{"compound": "the gas-phase ligand exchange In(CH3)3 + Si(CH3)3(N(CH3)2) → In(N(CH3)2)(CH3)2 + Si(CH3)4", "method": "r²SCAN-D4//ωB97X-D3(BJ)", "remark": "not checked against measurements", "activation enthalpy at 298 K (from separated reactants, singlet path) [kJ/mol]": 113.6}